Calculated properties

v2-sregTM gives C2GaInNb4 [P-6m2, hexagonal] a density of states within about 0.4 eV of the Fermi level of 0.416 states/eV per atom.
r2SCAN+D3(BJ)-ATM predicts that the (100) surface of InP [P42/mnm] (7.2 Å film) has a surface energy of 0.57 J/m2. As measured, InP (F-43m) has a surface energy of 0.86 J/m² ((110) face, fracture surface energy).
HSE06 gives a neutral Cl monovacancy (V_Cl) in vacancy-ordered double perovskite Cl6K2Ti (36 atoms/cell) a calculated widest gap near the Fermi level of 2.065 eV, a calculated gap between filled and empty levels of 0.522 eV, a net spin moment of the cell of 1 μB and a largest spin moment on one atom of 0.806 μB.
r2SCAN+D3(BJ)-ATM predicts that a neutral S vacancy (site 5 of 5) in Hf2Sn2S5Se3 [P3m1] (48-atom cell) (remark: doubtful: the moment doesn't fit the electron count, so bands are partly filled on this k-mesh) has a net spin moment of the cell of 1.543 μB and a largest spin moment on one atom of 0.167 μB.